Crystal; Symmetry; Functional; Remark; Alloy formation enthalpy from the Cm parent compounds GaB4As5 and GaIn4As5 [meV atom⁻¹]
GaInB3As5; Cm; AM05; doubtful: it includes the strain energy of another functional's geometry; 114.0